Relaxed structures from a DFT study of interstitial O at the metastable form of the coincidence interface of C54 TiSi2(001) with N-terminated TiN(111)

They can include metastable forms and reference structures, such as a clean host or a free molecule. Learned potentials proposed many of the starting structures, and made any amorphous part.

A slab (N76Si80Ti97, net moment 0.5 μB), relaxed in r2SCAN with the first 59 atoms held:
253
Lattice="11.873 4.1324 0 2.3153 12.3972 0 0 0 33.23" pbc="T T F"
Ti 6.681 12.847 12.448
Ti 1.513 0.639 12.522
Ti 5.979 2.877 12.541
Ti 7.616 5.262 12.514
Ti 4.733 5.464 12.549
Ti 12.098 7.407 12.549
Ti 9.21 7.651 12.517
Ti 6.356 7.856 12.505
Ti 3.435 8.077 12.505
Ti 7.928 10.238 12.548
Ti 5.11 10.427 12.481
Ti 3.102 3.053 12.57
Ti 10.534 5.026 12.566
Ti 1.791 5.681 12.616
Ti 10.799 10.035 12.579
Ti 2.23 10.663 12.608
Ti 12.423 12.433 12.615
Ti 9.538 12.677 12.582
Ti 11.206 15.053 12.567
N 4.486 2.087 13.59
N 1.609 2.26 13.645
N 10.602 6.675 13.614
N 7.726 6.929 13.596
N 1.984 7.333 13.628
N 6.113 4.529 13.705
N 6.452 9.472 13.668
N 5.291 12.108 13.702
N 9.004 4.4 13.827
N 9.258 9.31 13.815
N 3.703 9.65 13.781
N 10.833 11.763 13.75
N 7.948 11.984 13.769
N 2.391 12.278 13.806
N 9.711 14.342 13.759
N 12.093 9.033 13.856
N 12.606 14.183 13.867
N 3.217 4.712 14.22
N 4.814 7.095 14.188
Si 4.128 8.533 15.147
Ti 4.155 11.219 15.131
Si 6.618 12.36 15.052
Ti 9.077 11.016 15.167
Si 8.97 5.514 15.3
Ti 6.744 7.011 15.324
Ti 11.276 15.274 15.314
Si 1.839 1.852 15.378
Ti 4.311 2.91 15.352
Si 6.627 4.293 15.409
Si 4.253 5.746 15.351
Ti 11.431 7.12 15.373
Si 9.136 8.355 15.383
Si 6.536 9.832 15.397
Si 11.361 12.067 15.446
Si 13.204 13.62 15.448
Si 9.004 14.188 15.393
Si 11.645 4.557 15.455
Ti 1.834 7.019 15.526
Si 11.561 9.672 15.485
Si 1.997 4.238 15.583
N 4.492 2.131 6.512
N 1.606 2.35 6.519
N 8.991 4.295 6.523
N 6.107 4.515 6.523
N 3.222 4.738 6.53
N 10.604 6.695 6.522
N 7.722 6.906 6.512
N 4.834 7.121 6.518
N 1.954 7.342 6.542
N 12.217 9.093 6.538
N 9.342 9.304 6.518
N 6.455 9.517 6.503
N 3.566 9.732 6.517
N 10.96 11.694 6.539
N 8.079 11.915 6.509
N 5.188 12.133 6.5
N 2.306 12.348 6.519
N 12.568 14.083 6.536
N 9.697 14.304 6.526
Ti 2.987 1.401 7.331
Ti 11.981 5.747 7.349
Ti 9.1 5.964 7.343
Ti 6.218 6.186 7.341
Ti 7.836 8.576 7.332
Ti 4.951 8.792 7.333
Ti 9.45 10.969 7.347
Ti 6.569 11.188 7.317
Ti 3.688 11.401 7.332
Ti 8.185 13.583 7.337
Ti 7.483 3.575 7.351
Ti 4.6 3.794 7.351
Ti 1.721 4.011 7.361
Ti 3.334 6.402 7.363
Ti 10.717 8.356 7.354
Ti 2.071 9.008 7.37
Ti 12.329 10.751 7.383
Ti 11.067 13.358 7.368
Ti 12.682 15.75 7.355
N 1.493 0.676 8.874
N 5.998 2.849 8.876
N 3.105 3.077 8.881
N 10.494 5.024 8.886
N 7.62 5.236 8.879
N 4.72 5.457 8.894
N 1.838 5.677 8.906
N 12.101 7.426 8.885
N 9.222 7.637 8.881
N 6.335 7.842 8.867
N 3.453 8.063 8.886
N 10.834 10.031 8.91
N 7.962 10.245 8.867
N 5.069 10.464 8.857
N 2.19 10.673 8.89
N 12.447 12.419 8.912
N 9.579 12.639 8.891
N 6.693 12.862 8.865
N 11.199 15.027 8.9
Ti 4.495 2.158 10.019
Ti 1.605 2.348 10.042
Ti 9 4.295 10.035
Ti 10.61 6.686 10.038
Ti 7.711 6.892 10.023
Ti 4.83 7.116 10.023
Ti 9.339 9.3 10.03
Ti 6.451 9.513 10.017
Ti 3.571 9.724 10.035
Ti 8.079 11.912 10.008
Ti 5.183 12.124 9.986
Ti 9.697 14.315 10.037
Ti 6.108 4.52 10.07
Ti 3.228 4.74 10.069
Ti 1.955 7.325 10.096
Ti 12.222 9.089 10.064
Ti 10.96 11.698 10.091
Ti 2.311 12.333 10.059
Ti 12.584 14.076 10.069
N 6.578 11.177 11.228
N 2.993 1.411 11.26
N 7.504 3.576 11.299
N 4.599 3.806 11.309
N 1.727 4.014 11.32
N 12.001 5.738 11.29
N 9.12 5.966 11.294
N 6.206 6.178 11.291
N 3.331 6.391 11.327
N 10.719 8.375 11.299
N 7.827 8.576 11.267
N 4.96 8.772 11.255
N 2.068 9.005 11.328
N 9.432 10.984 11.322
N 3.706 11.385 11.295
N 11.063 13.375 11.332
N 8.192 13.595 11.264
N 12.706 15.745 11.327
N 12.322 10.753 11.353
Ti 3.025 9.07 17.396
Ti 7.819 9.082 17.421
Si 7.786 11.821 17.406
Ti 10.169 13.203 17.438
Ti 5.477 13.255 17.38
Si 7.787 3.541 17.547
Ti 5.463 4.989 17.487
Ti 10.215 4.951 17.463
Si 7.913 6.372 17.535
Si 5.426 7.718 17.491
Si 10.207 10.435 17.527
Si 5.449 10.582 17.471
Si 3.003 11.788 17.481
Si 12.573 14.674 17.524
Si 0.787 2.261 17.622
Si 5.504 2.256 17.583
Si 3.118 3.592 17.6
Si 3.149 6.333 17.565
Si 10.188 7.661 17.575
Ti 12.63 9.084 17.646
Si 12.514 11.758 17.694
Si 10.269 6.323 19.645
Si 5.527 6.38 19.637
Si 3.041 7.731 19.634
Si 7.803 7.714 19.593
Ti 5.437 9.123 19.601
Si 3.099 10.484 19.626
Si 7.846 10.505 19.567
Si 10.148 11.817 19.631
Si 5.373 11.858 19.585
Ti 7.801 13.206 19.631
Ti 0.72 0.798 19.676
Si 3.129 2.195 19.653
Si 0.708 3.538 19.74
Si 5.453 3.562 19.687
Si 10.177 3.575 19.652
Ti 3.121 4.973 19.711
Ti 7.838 4.962 19.658
Ti 10.221 9.082 19.677
Ti 12.554 13.247 19.677
Si 10.208 14.605 19.662
Si 12.629 10.474 19.751
Si 9.063 4.239 21.745
Ti 4.273 6.988 21.748
Ti 9.039 7.081 21.698
Si 6.667 8.392 21.719
Si 8.954 9.816 21.729
Ti 6.601 11.166 21.713
Si 4.264 1.522 21.778
Ti 1.932 2.899 21.842
Si 4.345 4.272 21.85
Si 6.643 5.622 21.845
Si 1.911 8.434 21.811
Si 4.247 9.785 21.768
Ti 11.364 11.146 21.806
Si 4.289 12.561 21.813
Si 9.056 12.574 21.789
Si 11.335 13.853 21.839
Ti 13.749 15.331 21.795
Ti 6.693 2.898 21.851
Si 1.891 5.624 21.852
Si 11.392 5.638 21.866
Si 11.405 8.432 21.854
Si 9.024 5.724 23.683
Si 4.351 8.335 23.768
Si 8.879 8.502 23.807
Si 6.744 9.749 23.784
Si 1.815 1.457 23.915
Si 4.447 5.651 23.93
Ti 8.944 11.116 23.94
Si 6.615 12.57 23.906
Si 13.717 14.024 23.896
Ti 4.361 2.879 24.009
Si 1.833 4.309 23.988
Ti 1.987 7.065 23.97
Ti 6.707 7.077 23.996
Ti 11.31 7.065 24.035
Si 11.616 9.728 23.958
Ti 4.337 11.095 23.951
Si 11.568 12.39 23.957
Si 8.768 13.76 23.961
Ti 11.411 15.239 23.959
Si 11.342 4.37 24.075
Si 6.882 4.43 24.177
Si 3.138 8.991 25.682
Si 10.062 9.367 25.682
Si 10.013 12.699 25.672
Ti 9.36 4.765 25.833
Si 2.915 5.633 25.801
Si 9.139 7.236 25.847
Si 5.603 8.947 25.765
Si 6.764 11.116 25.86
Ti 5.169 13.114 25.995
Ti 12.457 13.518 26.042
Ti 7.191 2.746 26.079
Si 2.713 3.267 26.14
Ti 5.252 4.706 26.157
Si 4.78 2.204 26.541
Si 11.612 15.342 27.428

A slab (N76Si80Ti97), relaxed in r2SCAN with the first 59 atoms held:
253
Lattice="11.873 4.1324 0 2.3153 12.3972 0 0 0 33.23" pbc="T T F"
Ti 6.681 12.847 12.448
Ti 1.513 0.639 12.522
Ti 5.979 2.877 12.541
Ti 7.616 5.262 12.514
Ti 4.733 5.464 12.549
Ti 12.098 7.407 12.549
Ti 9.21 7.651 12.517
Ti 6.356 7.856 12.505
Ti 3.435 8.077 12.505
Ti 7.928 10.238 12.548
Ti 5.11 10.427 12.481
Ti 3.102 3.053 12.57
Ti 10.534 5.026 12.566
Ti 1.791 5.681 12.616
Ti 10.799 10.035 12.579
Ti 2.23 10.663 12.608
Ti 12.423 12.433 12.615
Ti 9.538 12.677 12.582
Ti 11.206 15.053 12.567
N 4.486 2.087 13.59
N 1.609 2.26 13.645
N 10.602 6.675 13.614
N 7.726 6.929 13.596
N 1.984 7.333 13.628
N 6.113 4.529 13.705
N 6.452 9.472 13.668
N 5.291 12.108 13.702
N 9.004 4.4 13.827
N 9.258 9.31 13.815
N 3.703 9.65 13.781
N 10.833 11.763 13.75
N 7.948 11.984 13.769
N 2.391 12.278 13.806
N 9.711 14.342 13.759
N 12.093 9.033 13.856
N 12.606 14.183 13.867
N 3.217 4.712 14.22
N 4.814 7.095 14.188
Si 4.128 8.533 15.147
Ti 4.155 11.219 15.131
Si 6.618 12.36 15.052
Ti 9.077 11.016 15.167
Si 8.97 5.514 15.3
Ti 6.744 7.011 15.324
Ti 11.276 15.274 15.314
Si 1.839 1.852 15.378
Ti 4.311 2.91 15.352
Si 6.627 4.293 15.409
Si 4.253 5.746 15.351
Ti 11.431 7.12 15.373
Si 9.136 8.355 15.383
Si 6.536 9.832 15.397
Si 11.361 12.067 15.446
Si 13.204 13.62 15.448
Si 9.004 14.188 15.393
Si 11.645 4.557 15.455
Ti 1.834 7.019 15.526
Si 11.561 9.672 15.485
Si 1.997 4.238 15.583
N 4.492 2.131 6.512
N 1.606 2.35 6.52
N 8.991 4.295 6.523
N 6.107 4.516 6.523
N 3.222 4.738 6.53
N 10.604 6.695 6.522
N 7.722 6.906 6.512
N 4.834 7.121 6.518
N 1.954 7.342 6.543
N 12.217 9.093 6.538
N 9.342 9.304 6.518
N 6.455 9.517 6.503
N 3.566 9.732 6.517
N 10.96 11.694 6.539
N 8.079 11.915 6.509
N 5.188 12.133 6.5
N 2.306 12.348 6.519
N 12.568 14.083 6.536
N 9.697 14.304 6.526
Ti 2.987 1.402 7.331
Ti 11.981 5.747 7.349
Ti 9.1 5.964 7.343
Ti 6.218 6.186 7.342
Ti 7.836 8.576 7.332
Ti 4.951 8.792 7.333
Ti 9.45 10.969 7.347
Ti 6.569 11.188 7.317
Ti 3.688 11.401 7.332
Ti 8.185 13.583 7.337
Ti 7.483 3.575 7.351
Ti 4.6 3.794 7.351
Ti 1.721 4.011 7.361
Ti 3.334 6.402 7.363
Ti 10.717 8.356 7.354
Ti 2.071 9.008 7.37
Ti 12.329 10.752 7.383
Ti 11.067 13.358 7.368
Ti 12.682 15.75 7.355
N 1.493 0.676 8.874
N 5.998 2.849 8.876
N 3.105 3.077 8.881
N 10.494 5.024 8.886
N 7.62 5.236 8.88
N 4.72 5.457 8.894
N 1.838 5.677 8.906
N 12.101 7.426 8.886
N 9.222 7.636 8.881
N 6.335 7.842 8.867
N 3.452 8.063 8.886
N 10.834 10.031 8.911
N 7.962 10.245 8.867
N 5.07 10.464 8.858
N 2.19 10.673 8.89
N 12.447 12.419 8.912
N 9.58 12.639 8.891
N 6.693 12.862 8.865
N 11.199 15.027 8.9
Ti 4.495 2.157 10.019
Ti 1.605 2.348 10.043
Ti 9 4.295 10.035
Ti 10.61 6.686 10.038
Ti 7.712 6.893 10.023
Ti 4.83 7.116 10.024
Ti 9.339 9.3 10.03
Ti 6.45 9.513 10.016
Ti 3.571 9.724 10.036
Ti 8.079 11.912 10.008
Ti 5.183 12.124 9.986
Ti 9.697 14.315 10.037
Ti 6.108 4.52 10.07
Ti 3.227 4.74 10.069
Ti 1.955 7.326 10.095
Ti 12.222 9.088 10.064
Ti 10.96 11.697 10.091
Ti 2.311 12.333 10.059
Ti 12.584 14.076 10.069
N 6.578 11.177 11.229
N 2.993 1.411 11.26
N 7.504 3.576 11.299
N 4.599 3.806 11.309
N 1.727 4.014 11.32
N 12.001 5.738 11.29
N 9.12 5.966 11.294
N 6.206 6.178 11.291
N 3.331 6.391 11.327
N 10.718 8.375 11.299
N 7.827 8.576 11.267
N 4.96 8.772 11.255
N 2.068 9.005 11.328
N 9.433 10.984 11.323
N 3.706 11.385 11.295
N 11.063 13.375 11.332
N 8.192 13.595 11.264
N 12.706 15.745 11.328
N 12.322 10.753 11.353
Ti 3.025 9.07 17.38
Ti 7.82 9.07 17.425
Si 7.787 11.808 17.405
Ti 10.165 13.201 17.441
Ti 5.478 13.254 17.38
Si 7.787 3.544 17.547
Ti 5.459 4.986 17.478
Ti 10.216 4.954 17.468
Si 7.913 6.364 17.547
Si 5.427 7.718 17.482
Si 10.21 10.431 17.536
Si 5.45 10.575 17.466
Si 3 11.785 17.471
Si 12.573 14.676 17.53
Si 0.787 2.272 17.628
Si 5.508 2.252 17.576
Si 3.118 3.591 17.593
Si 3.149 6.337 17.556
Si 10.187 7.66 17.584
Ti 12.63 9.088 17.654
Si 12.513 11.77 17.7
Si 5.526 6.371 19.607
Si 3.018 7.746 19.611
Si 7.844 7.699 19.62
Ti 5.449 9.11 19.596
Si 3.116 10.477 19.598
Si 7.886 10.49 19.561
Si 10.15 11.809 19.647
Si 5.388 11.855 19.574
Ti 7.809 13.2 19.619
Ti 0.731 0.786 19.662
Si 3.111 2.2 19.655
Si 5.441 3.566 19.663
Si 10.159 3.583 19.661
Ti 7.855 4.949 19.68
Ti 3.11 4.982 19.692
Si 10.266 6.33 19.661
Ti 10.224 9.076 19.701
Ti 12.537 13.263 19.696
Si 10.21 14.613 19.66
Si 0.712 3.542 19.76
Si 12.595 10.487 19.757
Si 4.276 1.548 21.732
Ti 4.261 7.017 21.684
Si 6.675 8.363 21.709
Ti 6.613 11.105 21.667
Ti 13.764 15.293 21.735
Ti 6.651 2.887 21.822
Si 9.066 4.244 21.823
Si 4.326 4.311 21.817
Si 6.625 5.635 21.792
Si 11.417 5.642 21.803
Si 1.878 5.667 21.822
Ti 9.055 7.044 21.784
Si 1.908 8.455 21.817
Si 4.233 9.761 21.757
Si 8.964 9.77 21.8
Ti 11.359 11.174 21.845
Si 4.296 12.516 21.807
Si 9.037 12.565 21.8
Ti 1.931 2.873 21.895
Si 11.404 8.451 21.881
Si 11.292 13.899 21.898
Si 4.298 8.302 23.749
Si 6.57 12.446 23.66
Si 11.606 4.281 23.829
Si 6.754 9.67 23.798
Si 4.138 5.693 23.863
Si 9.227 5.674 23.858
Si 8.918 8.446 23.936
Si 13.648 14.068 23.904
Ti 4.262 2.967 23.968
Si 1.943 4.412 24.02
Si 6.598 4.353 23.954
Ti 6.673 7.02 23.952
Ti 11.47 7.049 23.992
Ti 1.938 7.113 23.976
Si 11.65 9.759 23.988
Ti 4.338 11.074 24.023
Ti 8.892 11.139 23.995
Si 11.499 12.451 24.008
Si 8.647 13.806 23.99
Si 2.01 1.316 24.1
Ti 11.362 15.35 24.106
Si 3.077 8.944 25.674
Si 10.068 9.579 25.732
Si 9.911 12.835 25.738
Si 5.573 8.709 25.795
Si 6.568 10.901 25.839
Ti 6.427 13.416 25.834
Si 2.195 2.938 25.886
Ti 10.649 5.056 25.921
Si 7.946 5.22 25.87
Ti 5.414 5.508 25.944
Si 9.7 7.308 26.036
Ti 12.382 13.647 26.034
Ti 6.709 2.864 26.107
Si 4.319 3.373 26.783
Si 9.091 3.414 26.901

A slab (N76Si80Ti97, net moment 0.8 μB), relaxed in r2SCAN with the first 59 atoms held:
253
Lattice="11.873 4.1324 0 2.3153 12.3972 0 0 0 33.23" pbc="T T F"
Ti 6.681 12.847 12.448
Ti 1.513 0.639 12.522
Ti 5.979 2.877 12.541
Ti 7.616 5.262 12.514
Ti 4.733 5.464 12.549
Ti 12.098 7.407 12.549
Ti 9.21 7.651 12.517
Ti 6.356 7.856 12.505
Ti 3.435 8.077 12.505
Ti 7.928 10.238 12.548
Ti 5.11 10.427 12.481
Ti 3.102 3.053 12.57
Ti 10.534 5.026 12.566
Ti 1.791 5.681 12.616
Ti 10.799 10.035 12.579
Ti 2.23 10.663 12.608
Ti 12.423 12.433 12.615
Ti 9.538 12.677 12.582
Ti 11.206 15.053 12.567
N 4.486 2.087 13.59
N 1.609 2.26 13.645
N 10.602 6.675 13.614
N 7.726 6.929 13.596
N 1.984 7.333 13.628
N 6.113 4.529 13.705
N 6.452 9.472 13.668
N 5.291 12.108 13.702
N 9.004 4.4 13.827
N 9.258 9.31 13.815
N 3.703 9.65 13.781
N 10.833 11.763 13.75
N 7.948 11.984 13.769
N 2.391 12.278 13.806
N 9.711 14.342 13.759
N 12.093 9.033 13.856
N 12.606 14.183 13.867
N 3.217 4.712 14.22
N 4.814 7.095 14.188
Si 4.128 8.533 15.147
Ti 4.155 11.219 15.131
Si 6.618 12.36 15.052
Ti 9.077 11.016 15.167
Si 8.97 5.514 15.3
Ti 6.744 7.011 15.324
Ti 11.276 15.274 15.314
Si 1.839 1.852 15.378
Ti 4.311 2.91 15.352
Si 6.627 4.293 15.409
Si 4.253 5.746 15.351
Ti 11.431 7.12 15.373
Si 9.136 8.355 15.383
Si 6.536 9.832 15.397
Si 11.361 12.067 15.446
Si 13.204 13.62 15.448
Si 9.004 14.188 15.393
Si 11.645 4.557 15.455
Ti 1.834 7.019 15.526
Si 11.561 9.672 15.485
Si 1.997 4.238 15.583
N 4.492 2.131 6.512
N 1.606 2.35 6.52
N 8.991 4.295 6.523
N 6.107 4.516 6.523
N 3.222 4.738 6.53
N 10.604 6.695 6.522
N 7.722 6.906 6.512
N 4.834 7.121 6.518
N 1.954 7.342 6.543
N 12.217 9.093 6.538
N 9.342 9.304 6.518
N 6.455 9.517 6.503
N 3.566 9.732 6.517
N 10.96 11.694 6.539
N 8.079 11.915 6.509
N 5.188 12.133 6.5
N 2.306 12.348 6.519
N 12.568 14.083 6.536
N 9.697 14.304 6.526
Ti 2.987 1.401 7.331
Ti 11.981 5.747 7.349
Ti 9.1 5.964 7.343
Ti 6.218 6.186 7.342
Ti 7.836 8.576 7.332
Ti 4.951 8.792 7.333
Ti 9.45 10.969 7.347
Ti 6.569 11.188 7.317
Ti 3.688 11.401 7.332
Ti 8.185 13.583 7.337
Ti 7.484 3.575 7.351
Ti 4.6 3.795 7.351
Ti 1.721 4.011 7.361
Ti 3.334 6.402 7.363
Ti 10.717 8.356 7.354
Ti 2.071 9.008 7.37
Ti 12.329 10.752 7.383
Ti 11.067 13.358 7.368
Ti 12.682 15.75 7.355
N 1.493 0.676 8.874
N 5.998 2.849 8.876
N 3.105 3.077 8.881
N 10.494 5.024 8.887
N 7.62 5.236 8.879
N 4.72 5.457 8.894
N 1.838 5.677 8.906
N 12.101 7.426 8.885
N 9.222 7.636 8.881
N 6.335 7.842 8.867
N 3.453 8.063 8.886
N 10.834 10.031 8.91
N 7.962 10.245 8.867
N 5.07 10.464 8.858
N 2.19 10.673 8.89
N 12.447 12.419 8.912
N 9.579 12.639 8.891
N 6.693 12.862 8.865
N 11.199 15.027 8.9
Ti 4.495 2.157 10.019
Ti 1.605 2.348 10.043
Ti 9 4.295 10.035
Ti 10.61 6.686 10.037
Ti 7.711 6.892 10.023
Ti 4.83 7.116 10.023
Ti 9.338 9.3 10.03
Ti 6.451 9.513 10.016
Ti 3.571 9.724 10.036
Ti 8.079 11.912 10.008
Ti 5.182 12.124 9.986
Ti 9.697 14.315 10.037
Ti 6.108 4.52 10.07
Ti 3.227 4.74 10.069
Ti 1.956 7.326 10.096
Ti 12.222 9.088 10.064
Ti 10.96 11.697 10.091
Ti 2.311 12.333 10.06
Ti 12.584 14.076 10.069
N 6.578 11.176 11.229
N 2.993 1.411 11.26
N 7.504 3.576 11.299
N 4.599 3.806 11.309
N 1.727 4.014 11.32
N 12.001 5.738 11.29
N 9.12 5.966 11.294
N 6.206 6.178 11.291
N 3.331 6.391 11.327
N 10.719 8.375 11.299
N 7.827 8.576 11.267
N 4.96 8.772 11.256
N 2.069 9.005 11.328
N 9.433 10.984 11.322
N 3.706 11.385 11.295
N 11.064 13.374 11.332
N 8.192 13.594 11.264
N 12.706 15.745 11.328
N 12.322 10.753 11.353
Ti 3.024 9.056 17.376
Ti 7.814 9.078 17.444
Si 3.007 11.783 17.45
Si 7.788 11.815 17.428
Ti 10.166 13.203 17.436
Ti 5.476 13.251 17.376
Si 7.786 3.544 17.546
Ti 5.463 4.987 17.491
Ti 10.213 4.962 17.455
Si 5.425 7.708 17.495
Si 10.203 10.436 17.532
Si 5.452 10.572 17.472
Si 12.567 14.678 17.515
Si 5.505 2.241 17.585
Si 0.788 2.283 17.609
Si 3.118 3.587 17.604
Si 3.148 6.324 17.569
Si 7.91 6.381 17.559
Si 10.188 7.674 17.574
Ti 12.63 9.091 17.645
Si 12.512 11.758 17.692
Ti 0.723 0.797 19.613
Si 10.142 3.602 19.621
Si 10.219 6.344 19.642
Si 3.056 7.72 19.626
Ti 5.458 9.108 19.599
Si 3.117 10.467 19.551
Si 7.85 10.496 19.608
Si 5.404 11.848 19.584
Si 10.161 11.816 19.621
Si 3.134 2.188 19.662
Si 0.702 3.553 19.731
Si 5.436 3.554 19.68
Ti 3.112 4.963 19.724
Ti 7.825 4.955 19.68
Si 5.514 6.376 19.656
Si 7.799 7.702 19.655
Ti 10.206 9.09 19.688
Ti 7.791 13.207 19.663
Ti 12.56 13.25 19.666
Si 10.198 14.599 19.653
Si 12.627 10.481 19.757
Ti 13.733 15.264 21.648
Si 11.401 5.699 21.712
Si 4.202 9.778 21.683
Si 4.267 12.545 21.72
Ti 1.914 2.898 21.838
Ti 6.691 2.906 21.82
Si 9.067 4.289 21.79
Ti 4.249 6.982 21.773
Ti 9.03 7.043 21.797
Si 1.92 8.404 21.803
Si 6.66 8.42 21.793
Si 11.407 8.478 21.843
Si 8.958 9.762 21.801
Ti 6.595 11.137 21.77
Ti 11.364 11.163 21.816
Si 9.019 12.496 21.775
Si 11.336 13.855 21.814
Si 4.261 1.513 21.85
Si 4.35 4.228 21.88
Si 1.877 5.628 21.861
Si 6.57 5.589 21.86
Si 11.393 4.239 23.644
Si 4.493 8.477 23.756
Si 8.891 13.793 23.825
Si 13.684 14.004 23.818
Si 1.714 1.373 23.906
Ti 11.318 7.102 23.931
Si 8.792 8.463 23.933
Ti 4.192 11.147 23.874
Si 6.466 12.451 23.904
Ti 11.4 15.279 23.933
Si 4.175 5.535 23.984
Si 9.087 5.622 23.992
Ti 6.63 7.013 23.998
Ti 2.06 7.08 24.014
Si 11.666 9.794 23.964
Ti 9.008 11.139 23.967
Si 11.651 12.438 23.979
Si 1.88 4.338 24.055
Si 6.884 4.446 24.121
Si 6.613 9.752 24.064
Ti 4.202 2.813 24.16
Si 10.136 9.297 25.674
Si 10.132 12.746 25.721
Si 1.372 2.722 25.818
Ti 11.145 5.149 25.831
Si 4.552 7.247 25.809
Si 3.217 9.307 25.772
Si 7.708 12.97 25.852
Ti 6.903 2.728 26.015
Si 9.371 7.037 25.977
Ti 12.448 13.868 25.996
Ti 5.375 4.875 26.111
Si 5.433 10.506 26.06
Ti 5.156 13.08 26.066
Si 9.058 3.87 26.43
Si 4.422 2.531 26.809
